First-principles data

When substitutional Cl on the N site (Cl$_{\mathrm{N}}$) in wurtzite aluminium nitride (#186) (charge state +2) is calculated with GGA-PBEsol, the d(Cl–Al) for the 3 closest Al atoms is 2.27 Å, the longitudinal force constant Φ$_L$(Cl–Al) for the 3 Al atoms nearest to Cl is 5.2 eV/Å², the interatomic distance r(Cl–Al) to the 4th closest Al atom is 2.44 Å and the k$_{stretch}$(Cl–Al) for the 4th nearest Al is 1.7 eV/Å².